Calculated properties

When a Cl atom (in Cl3W; bonded to W; one of 3 alike) of the adsorbed product of the step WCl4* → WCl3* + Cl* (earlier: WCl5 dissociates at its bond to Cl) on uncovered (111) face of copper (surface coverage 1.14 nm⁻²) is calculated with r2SCAN ΔSCF on r2SCAN+rVV10 geometries (remark: not checked against measurements; the product may have lower forms), the Cl 2p3/2 binding energy shift relative to Cl bonded to H in gas-phase HCl (work function of the adsorbate-free surface added) is -3.88 eV, the Cl 2p3/2 BE shift, initial-state part (adsorbate-free surface WF added, reference: Cl bonded to H in gas-phase HCl) is 0.50 eV and the Cl 2p3/2 BE shift due to final-state effects, referenced to Cl bound to H in HCl vapor (WF of the adsorbate-free surface added to the BE) is -4.38 eV.
We ran PBEsol ΔSCF on r2SCAN+rVV10 geometries on a Cl atom (bonded to Mo) of intact adsorbed MoO2Cl2 on aminated monoclinic HfO2(001), with 3.8 bridging NH2 and 3.8 bridging OH per nm² (coverage 0.95 per nm²) (remark: not checked against measurements; the surface is metastable, as it has a lower form) and found that its Cl 2p3/2 binding energy shift relative to Cl bonded to Mo in gas-phase MoO$_{2}$Cl$_{2}$ is -3.13 eV.
When a Cl atom (in Cl4Ta; bonded to Ta) of the adsorbed product of the step O-H* + TaCl5 → O-TaCl4* + HCl on low-cristobalite SiO$_{2}$ (101) facet terminated by single silanols at 4.9/nm² (surface coverage 0.61 nm⁻²) is calculated with HSE06 ΔSCF on r2SCAN+rVV10 geometries (remark: not checked against measurements; the product may have lower forms), the Cl 2p3/2 core-level shift vs. the mean of the 5 Cl atoms bonded to Ta in gas-phase TaCl$_{5}$ is -0.56 eV.
We ran HSE06 ΔSCF on r2SCAN+rVV10 geometries on a Cl atom (bonded to Cl, and to Al of the surface) of intact adsorbed Cl2 on bare AlN(10-10) (coverage 1.08 per nm²) (remark: not checked against measurements; at best metastable, as a reacted form is lower; less sure, as electrons probably drifted into a level that the hole pulls down) and found that its Cl 2p3/2 core-level shift with respect to Cl bound to another Cl in gaseous Cl$_{2}$ is -2.78 eV.
When a Cl atom (in Cl3Si; bonded to Si; one of 3 alike) of the adsorbed product of the step O-H* + SiCl4 → O-SiCl3* + HCl on germanium (100) surface (2×1) whose dimers each carry one hydrogen atom and one OH group, with all the groups on the same side of the row (surface coverage 0.78 nm⁻²) is calculated with PBEsol ΔSCF on r2SCAN+rVV10 geometries (remark: not checked against measurements; the product may have lower forms), the Cl 2p3/2 binding energy shift relative to Cl bonded to Si in gas-phase SiCl$_{4}$ is -1.71 eV.
When a Cl atom (in Cl2Nb; bonded to Nb; one of 2 alike) of reacted NbCl5 (split into Cl2Nb (on Si) and 3 × Cl (on Si)) on bare Si(100) in the p(2×2) buckled-dimer reconstruction (surface coverage 0.85 nm⁻²) is calculated with r2SCAN ΔSCF on r2SCAN+rVV10 geometries (remark: not checked against measurements; other products may be lower; less sure, as electrons probably drifted into a level that the hole pulls down), the Cl 2p3/2 core-level shift vs. the mean of the 5 Cl atoms bonded to Nb in gas-phase NbCl$_{5}$ is -2.03 eV and the core-hole screening (final-state) term of the Cl 2p3/2 shift relative to Cl bonded to Nb in gaseous NbCl$_{5}$, a 5-atom average is -1.91 eV.
We ran PBEsol ΔSCF on r2SCAN+rVV10 geometries on a Cl atom (bonded to Mo; accepting an H bond from O; Cl-Mo 2.36 Å) of intact adsorbed MoO2Cl2 on amorphous Ta$_{2}$O$_{5}$ surface with OH at an areal density of 4.7 nm⁻² (surface coverage 0.79 nm⁻²) (remark: not checked against measurements; one small patch, and a learned potential made the glass; the surface is metastable, as it has a lower form) and found that its Cl 2p3/2 binding energy shift relative to Cl bonded to Mo in gas-phase MoO$_{2}$Cl$_{2}$ is -3.17 eV.
When a Cl atom (bonded to P, and to Ru of the surface; one of 2 alike) of intact adsorbed PCl3 on uncovered (0001) face of ruthenium (surface coverage 0.99 nm⁻²) is calculated with RPBE ΔSCF on r2SCAN+rVV10 geometries (remark: not checked against measurements; at best metastable, as a reacted form is lower), the Cl 2p3/2 binding energy shift relative to Cl bonded to P in gas-phase PCl$_{3}$ (work function of the adsorbate-free surface added) is -2.46 eV.
When a Cl atom (bonded to Al; one of 2 alike) of gaseous dichloro(methyl)aluminium (AlMeCl2) (single molecule in vacuum) is calculated with CCSD(T) with a fixed core hole on r2SCAN+rVV10 geometries (remark: its lab check passed, but lacked some of these elements), the Cl 2p3/2 binding energy shift relative to Cl bonded to H in gas-phase HCl is -1.43 eV.
We ran r2SCAN ΔSCF on r2SCAN+rVV10 geometries on a Cl atom (bonded to 3 W of the surface; one of 3 alike) of reacted WOCl4 (split into ClOW (on W) and 3 × Cl (on W)) on bare W(110) (coverage 0.88 per nm²) (remark: not checked against measurements; other products may be lower) and found that its Cl 2p3/2 binding energy shift relative to Cl bonded to W in gas-phase WOCl$_{4}$ (work function of the adsorbate-free surface added) is -1.56 eV, its Cl 2p3/2 BE shift, initial-state part (adsorbate-free surface WF added, reference: Cl bonded to W in gas-phase WOCl$_{4}$) is 1.03 eV and its Cl 2p3/2 BE shift due to final-state effects, referenced to Cl bound to W in WOCl$_{4}$ vapor (WF of the adsorbate-free surface added to the BE) is -2.59 eV.
We ran all-electron r2SCAN ΔSCF on r2SCAN+rVV10 geometries on a Cl atom (bonded to Si; one of 3 alike) of gaseous trichloro(methyl)silane (SiMeCl3) (single molecule in vacuum) and found that its Cl 2p3/2 binding energy shift relative to Cl bonded to H in gas-phase HCl is -1.09 eV.
When a Cl atom (in Cl4Ta; bonded to Ta; one of 4 alike) of the adsorbed product of the step O-H* + TaCl5 → O-TaCl4* + HCl on hydroxylated hexagonal La$_{2}$O$_{3}$(0001) surface at a coverage of 10.0 OH nm⁻² (surface coverage 0.83 nm⁻²) is calculated with r2SCAN ΔSCF on r2SCAN+rVV10 geometries (remark: not checked against measurements; one of several forms of this termination; the surface is metastable, as it has a lower form; the product may have lower forms; a little less sure, as it converged slowly), the Cl 2p3/2 core-level shift vs. the mean of the 5 Cl atoms bonded to Ta in gas-phase TaCl$_{5}$ is -2.26 eV and the core-hole screening (final-state) term of the Cl 2p3/2 shift relative to Cl bonded to Ta in gaseous TaCl$_{5}$, a 5-atom average is -0.80 eV.